Calculations on Zn2AgY2 in C2/m, monoclinic with r2SCAN yield a mean Bader charge (Y) of 1.55 e, a mean Bader charge (Ag) of -1.11 e and a mean Bader charge (Zn) of -1.00 e.
With r2SCAN, we obtain for Ga2NiTi2 in P4/mbm, tetragonal a mean Bader charge (Ti) of 1.28 e, a mean Bader charge (Ni) of -0.80 e and a mean Bader charge (Ga) of -0.88 e.
With r2SCAN, we obtain for Pb3Pt2RhEuLa2 in Amm2, orthorhombic a mean Bader charge (La) of 1.52 e, a mean Bader charge (Eu) of 1.33 e, a mean Bader charge (Rh) of -0.84 e, a mean Bader charge (Pt) of -1.46 e and a mean Bader charge (Pb) of -0.20 e.
With r2SCAN, we obtain for Ga5Ni2Zr in I4/mmm, tetragonal a mean Bader charge (Zr) of 1.28 e, a mean Bader charge (Ni) of -0.39 e and a mean Bader charge (Ga) of -0.10 e.
Calculations on La3CuZn2 in Cmmm with r2SCAN yield a mean Bader charge (La) of 1.15 e, a mean Bader charge (Cu) of -1.28 e and a mean Bader charge (Zn) of -1.08 e.
Calculations on VTe5 in Cmcm, orthorhombic with r2SCAN+rVV10 yield a mean Bader charge (V) of 1.17 e and a mean Bader charge (Te) of -0.23 e.
With r2SCAN+U, we obtain for ZnFeP2O8 in P2_1/m, monoclinic a mean Bader charge (Zn) of 1.52 e, a mean Bader charge (Fe) of 2.04 e, a mean Bader charge (P) of 3.87 e and a mean Bader charge (O) of -1.41 e.
With r2SCAN+rVV10, we obtain for C14H18Br2N2Pd in P-1 a mean Bader charge (N) of -1.27 e, a mean Bader charge (H) of 0.06 e, a mean Bader charge (Pd) of 0.65 e, a mean Bader charge (C) of 0.13 e and a mean Bader charge (Br) of -0.51 e.
With r2SCAN+U, we obtain for Cu3YPb2Sr2O8 in Pmna, orthorhombic a mean Bader charge (Sr) of 1.62 e, a mean Bader charge (Pb) of 1.17 e, a mean Bader charge (Y) of 2.23 e, a mean Bader charge (Cu) of 0.91 e and a mean Bader charge (O) of -1.32 e.
Calculations on In9Ag3Sr in C2/m, monoclinic with r2SCAN yield a mean Bader charge (Sr) of 1.38 e, a mean Bader charge (Ag) of -0.34 e and a mean Bader charge (In) of -0.04 e.
Calculations on MgSb3 in Pmm2, orthorhombic with r2SCAN+rVV10 yield a mean Bader charge (Mg) of 1.55 e and a mean Bader charge (Sb) of -0.52 e.
With r2SCAN+rVV10, we obtain for C8H6F3NO in P-1, triclinic a mean Bader charge (C) of 0.41 e, a mean Bader charge (H) of 0.22 e, a mean Bader charge (O) of -1.26 e, a mean Bader charge (N) of -1.34 e and a mean Bader charge (F) of -0.68 e.